formula  system  theory  shortest O(adsorbate)-Mo(surface) bond length [Å]
iPrOH adsorbed on bare Mo(110)  coverage 0.89 × 10¹⁴ cm⁻², molecular state  rev-vdW-DF2  2.36